Simulation summary

DFT-r2SCAN run on Ta2MnB2 [P4/mbm] finished: mean Bader basin volume V_Bader of Ta = 12.2 Å³, mean Bader basin volume V_Bader of Mn = 11.3 Å³, mean Bader basin volume V_Bader of B = 10.1 Å³